Q: What does GGA-PBEsol give for 4H-SiC [P6_3mc] (4H, C(k) site)?
A: The carbon–silicon distance for the 4 closest silicon neighbors is 1.89 Å and the force constant k of the C–Si stretch (4 nearest Si atoms) is 10.2 eV/Å².

Q: What does r²SCAN give for carbon at an interstitial site (C(i)) in Si (zero net charge) (remark: rough, as its electronic state depends on the k-points)?
A: The nearest-neighbor C–Si distance is 1.73 Å, the distance between C and its 2nd closest neighboring Si atom is 1.81 Å and the d(C–Si) for the 3rd nearest Si atom is 1.82 Å.